We ran PET-OMAD-S (machine-learned potential) on tetragonal Na2SnPbI6 in #83 and found that its mean atomic volume is 43 A^3/atom. When hexagonal HfMoP in #189 is calculated with optB88-vdW, the electronic density of states at the Fermi level N(E_F) is 0.389 states/eV per atom. When trigonal Co3NiSiPb in #156 (ε_[0001] = -1.5%, uniaxial) is calculated with GGA-PBE, the total magnetic moment per atom is 0.4 μB per atom. We ran revPBE on tetragonal La2NiLiSb4 in #115 ((100) plane strained biaxially by -2%) and found that its DOS within ~0.2 eV of E_F is 0.402 states/eV per atom.